Formula & Symmetry & Case & Theory & Result & measured \\
\hline
SbSeBr & R3m, rhombohedral & - & SOGGA & computed band gap 0.77 eV & SbSeBr (Pnma): band gap = 1.92 eV (single crystal, photoconductivity spectrum) \\
4H-Ag & P63/mmc, hexagonal & -1% equibiaxial strain in (0001) & TPSS & density of states N(E) averaged over approximately E_F ± 0.2 eV 0.275 states/eV per atom; average Fermi velocity 13.67 10⁵ m/s & - \\
NbCo4Al5 & P4/mmm, tetragonal & - & HSE & K_0 191 GPa & - \\
Rb2AcYS4 & P2/m, monoclinic & - & GGA-PBEsol & K_0 41 GPa & - \\
LiAgPb2I6 & R3 & at 2 GPa & LDA & volume per atom 32.3 Å3/atom & - \\
Ta3NbV2C6 & P4mm & - & HSE & ΔE_f -0.62 eV per atom & - \\
Hf2SnN & P63/mmc, hexagonal & same cell size and shape as Ti2SnN & HSE12s & computed band gap 0.00 eV & - \\
Ba2ZrSnO6 & Fm-3m, cubic & - & optPBE-vdW & maximum zone-centre phonon frequency ω_max of the modelled cell 741.7 cm⁻¹ & - \\
CrSnO4 & P213 & on the lattice of WSnO4 & r²SCAN+rVV10 & computed band gap 2.12 eV & - \\
CuGa2AsS2 & I-4m2, tetragonal & under uniaxial strain of +1% in the [100] direction & HSE & volume per atom 20.4 Å3/atom & - \\
MnNbPt2 & P4/mmm, tetragonal & - & HSE & density of states N(E) averaged over approximately E_F ± 0.2 eV 0.348 states/eV per atom; degree of spin polarisation around E_F -28.66 %; modulus of rigidity (Hill average) 91.97 GPa; Young's modulus E in the Hill approximation 237.6 GPa; single-crystal elastic constant C11 245.5 GPa; single-crystal elastic constant C12 141.5 GPa & - \\
ZnInGaS3Te & P1 & - & r²SCAN & ΔE_f -0.76 eV per atom & - \\